First-principles data

crystal, case, theory, remark, result
a-SiO2 with a surface OH coverage of 4.1 per nm², "reaction O-H* + Ta(NMe2)5 → O-Ta(NMe2)4* + HNMe2 (Ta(NMe2)5 = pentakis(dimethylamido)tantalum) at a full inhibitor layer of (dimethylamino)trimethylsilane (bound by SiMe3(NMe2) + H* → SiC3H9* + C2H7N; 2.8 per nm²), less one molecule per cell,, surface cell area 1.45 nm², p = 10 Pa", transition-state theory on rev-vdW-DF2//r2SCAN+rVV10, not checked against measurements; one patch of a glass that a learned potential made; the slab has a lower form; with estimated vibrations, "Arrhenius activation energy at 250 °C, relative to the adsorbed state 0.77 eV; log10 of the first-order rate constant for reaction of the adsorbed species, in s⁻¹, at 250 °C 3.9; log10 kr (reverse reaction, kr in s⁻¹) at 250 °C 7.8; log10 of the reaction probability at 250 °C -10.9"
the reaction SiI2N(CH3)2* → SiIN(CH3)2* + I* on Si-terminated TaSi2(10-12), -, harmonic transition-state theory on RPBE//rev-vdW-DF2, -, base-10 logarithm of the forward reaction rate constant in s⁻¹ at 200 °C 8.2; base-10 logarithm of the forward reaction rate constant in s⁻¹ at 300 °C 8.9; base-10 logarithm of the forward reaction rate constant in s⁻¹ at 400 °C 9.5
fcc Cu Σ17(410)[001] STGB with a solute Co atom, solute concentration at the boundary of 1 atom/0.79 nm², RPBE, only its sign in r2SCAN was checked against measurements, "solute-induced change in the work of separation per solute atom in the Rice-Wang model, solute staying where cleavage leaves it (negative = embrittling) 0.20 eV"
HF adsorbed on fluorinated rutile SnO2(110) with 4.7 terminal and 4.7 bridging F per nm², molecularly adsorbed at 0.78 per nm², r2SCAN+rVV10, not checked against measurements; depends on the slab's thickness, E_ads (negative for stable adsorption) -0.48 eV
m-ZrO2, "F-for-O substitution next to an O vacancy defect (FO–VO), charge +1, on the O site with 4 Zr at 2.15 to 2.27 Å and the O site with 3 Zr at 2.05 to 2.16 Å, atom: Zr with 5 O at 2.05 to 2.21 Å and 1 F at 2.17 Å, 2.2 Å from the defect", PBEsol ΔSCF on r2SCAN geometries, "such values missed their lab check, which had only other elements", Zr 3d core-level shift relative to the perfect crystal -0.34 eV
monolayer SnSe in the SnS structure, "at -2% strain along the armchair axis with the other axis held, uniform polarization reversal at fixed lattice", HSE06 on r2SCAN+rVV10 geometries, not checked against measurements; not at this method's own saddle, barrier to polarisation reversal 33.41 meV per 4-atom cell
surface reaction BH(ads) → B(ads) + H(ads) on Rh(211), -, rev-vdW-DF2, not checked against measurements, ΔEr (each adsorbed species calculated separately) -0.29 eV
O vacancy in a stack of orthorhombic Hf0.5Zr0.5O2 between W(001) electrodes with 6.0 more O per nm², "o-Hf0.5Zr0.5O2, interface 1, distance to outer electrode plane 4.6 Å, first shell 2 Hf + 1 Zr, 7.5×10¹³/cm²", r²SCAN, one site in one model; not checked against measurements, E_f at the electrode's EF (O2 molecule reference) 5.81 eV; scavenging energy for moving this site's O to an interstitial site inside the electrode (negative = favourable) 5.70 eV; energy to move O from this site to the nearer interface (negative if favorable) 1.63 eV